First-principles data

Within r2SCAN molecular dynamics, the recoil ejection of Ti from the surface of clean TiN(100) after replacing N with 2 O at 11.2 nm⁻² (outward normal impulse on the titanium atom, bound to the surface via 5 oxygen neighbors and recessed 0.44 Å from the highest atom, recoil energy 11.6 eV, one trajectory in a 0.71 nm² cell at 0 K) is found to have a greatest force pulling the Ti back of 4.87 eV/Å, a rise of the Ti at the greatest force of 1.78 Å, an angle of its flight from the normal (as the Ti comes clear) of 51 degrees, a kinetic energy of its lateral motion (as the Ti comes clear) of 0.48 eV, a kinetic energy of the slab (as the Ti comes clear) of 1.51 eV and a largest displacement in the slab (as the Ti comes clear) of 1.09 Å.